cubic In2IrLi (Fm-3m, no. 225) was studied in r2SCAN+rVV10, where its incompressibility equals 123 GPa.
tetragonal BaMn2VO8As (I-42d, no. 122) was studied in r2SCAN+U, where its G equals 40 GPa and its Young modulus equals 105 GPa.